Calculated properties

monoclinic S5 Se1 Sn2 Ta1 in Cm, two-dimensional crystal, 1 layer by PET-OMAD-S (machine-learned potential) (remark: doubtful: it includes the strain energy of another functional's geometry) -> formation energy -0.59 eV per atom
L12 LaSn<sub>3</sub> by PET-OMAD-S (machine-learned potential) -> formation energy -0.58 eV per atom; vs measured: formation enthalpy -253 kJ/mol (AuCu3 type, 298 K, calorimetry)
trigonal C2 Ge1 Si2 Sn1 in P3m1 by r2SCAN -> formation energy 0.44 eV per atom
PdNi2 in P-3m1 by PET-OMat-S (machine-learned potential) -> formation energy 0.06 eV per atom